Compound	Symmetry	Case	Theory	Lowest optical phonon at the zone centre (negative if imaginary) [cm⁻¹]
N2S3O2	C2/c, monoclinic	external pressure of 4 GPa	PET-OMat-S+D3(BJ) (machine-learned potential)	55.59
CuAl5	P-3m1	-	r²SCAN	82.93
ZnLiRbF6	P312, trigonal	+1.5% [0001] uniaxial strain	r²SCAN	65.12
GaZnAgSe3	Cm, monoclinic	-	r²SCAN	34.95
Hf2Pt2Se7Te	P3m1	-	vdW-DF3-opt1	18.06
K3Ta2BiO9	P-3m1	+2.25% biaxial strain in the (0001) plane	r²SCAN	108.5
Ni2Al	I4/mcm	at 8 GPa	GGA-PBEsol	-66.37
ordered Mo0.75W0.25Se3	P-1, triclinic	-	r²SCAN	22.59
CuYOTe	P4/nmm, tetragonal	external pressure of 5 GPa	AM05	67.07
TaCdN2	I4_1/amd, tetragonal	-	PET-MAD-S 1.6 (machine-learned potential)	31.50
Lu2CuO4	Cmce	-	GGA-PBEsol	-182.9
AlZn3Ni3	R-3m, rhombohedral	-	PET-OMat-S (machine-learned potential)	85.15
Sc3C2	P-3m1, trigonal	external pressure of 15 GPa	GGA-PBEsol	191.6
ZnLiAs	R-3m, rhombohedral	-	rVV10	48.40
HfAs2	P4/nmm, tetragonal	-	GGA-PBEsol	62.45
Te2O3F2	P-1, triclinic	-	HSE06+D3(BJ)	77.88
Be2Cd2SSe3	Amm2, orthorhombic	-	HSE	46.61
AlB2-type CrB2	P6/mmm, hexagonal	-	MACE-MPA-0 (machine-learned potential)	372.6
Ru2NiAl3	P-3m1	at 2.5 GPa	PET-OMat-S (machine-learned potential)	185.1
CaLi2SiS4	I-42m, tetragonal	-	PET-MAD-S 1.6 (machine-learned potential)	124.5
V2CGe	R-3m, rhombohedral	-	GGA-PBEsol	108.9
AsGa2Al2N5	R3m, rhombohedral	-	SevenNet-l3i5 (machine-learned potential)	44.00
RhNa2	Fm-3m, cubic	external pressure of 1 GPa	CHGNet 0.3.0 (machine-learned potential)	163.8
ZnCaP	C2/m, monoclinic	+3% axial strain along [010] at fixed cross-section	r²SCAN	119.7